At the DFT-r2SCAN level, Ni2Pt4Cu5 (P2/m) shows a worst-axis ρ0λ of 36.5 ×10⁻¹⁶ Ω m².